Crystal  Method  E − E_start [eV]
Si: the Si(001) surface with 1 Si and 4 H added, structure 84ac94  r2SCAN meta-GGA  -0.30